Calculated properties

Calculations on B-doped brookite TiO2 (2 B on Ti sites and 1 oxygen vacancy per 8 f.u.) (lowest arrangement found, stress-free) with PBEsol (remark: the same calculation in r2SCAN+rVV10 missed its lab check; the rutile cell is probably only metastable; the brookite cell is partly reconstructed; these methods wrongly put other TiO2 phases below rutile; the brookite cell's phonons weren't tested) yield an energy relative to the rutile phase of -104.5 meV per formula unit.